| compound | space group | functional | relative energy of the rutile form [meV per atom] |
|---|---|---|---|
| fluorite-type Ga2Pt | Fm-3m | r2SCAN meta-GGA | 173 |
| alpha-Rh2As | - | r2SCAN meta-GGA | 501 |